{"formula": "the aqueous cleavage of the Si-N bond of Si(NHSiH3)(NH2)2-NH2 (a cluster model of silicon nitride) by F⁻", "case": "3 further explicit waters, etchant at 1 mol/L, associative path", "xc": "DLPNO-CCSD(T)/CBS//B3LYP-D4 plus ωB97M-V/SMD solvation", "remark": "this method missed its lab check", "ΔG of the product complex vs. separated reactants (25 °C) [kJ mol⁻¹]": -3.1}